Simulation summary

Compound & Symmetry & System & Theory & Remark & Workfunction [eV] \\
\hline
NiRu₄Y₅(110) slab & P4/mmm & 4.8-Å-thick slab & OFR2 & - & 3.00 \\
AsC₂Hf₄Sb(112̄0) slab & P6̄m2 & 6.7-Å-thick slab & DFT-r2SCAN & - & 3.83 \\
Al₂HfIr(010) slab & Cmcm & 9.6-Å-thick slab & DFT-PBEsol & - & 3.68 \\
Al₃La₃RhSn₂(101̄0) slab & P6̄2m & 6.4-Å-thick slab & DFT-r2SCAN & - & 3.38 \\
TeZr₂(100) slab & C2/m & 7.6-Å-thick slab & DFT (LDA) & - & 4.26 \\
Mg₃Si₂(100) slab & P4₃2₁2 & 10.4-Å-thick slab & DFT-PBEsol & - & 3.70 \\
Ge₃NbTa₄(010) slab & I4/mcm & 10.1-Å-thick slab & DFT-PBEsol & - & 4.56 \\
Hf3Zr6N & Cmc21 & (010) surface, 8.4 Å film & DFT-HSE06 & - & 3.43 \\
Ga₆SeTe₅ & - & tin atom occupying a gallium lattice site (site 2 of 6) in a sheet, 1-in-18 replacement & DFT-HSE06 & doubtful & 4.36 \\
NbTi & - & (110) film, approximately 14 Å thick & DFT-PBEsol & - & 4.61 \\
CrRu₂(001) slab & C2/m & 12.0-Å-thick slab & DFT (LDA) & - & 4.96 \\
Ti2Ru3Ni2Al3 & P4mm & (110) surface, 4.3 Å film & DFT-HSE06 & - & 4.60 \\
Mo₃NbW(100) slab & I4mm & 6.3-Å-thick slab & r2SCAN+SOC & - & 3.96 \\
InNb₅(110) slab & P4/mmm & 9.6-Å-thick slab & HISS & - & 4.72 \\
Ag₂PdSn(112̄0) slab & P6̄m2 & 4.5-Å-thick slab & DFT-r2SCAN & - & 4.38 \\
NbPd₂(010) slab & Immm & 5.9-Å-thick slab & DFT-PBEsol & - & 4.37 \\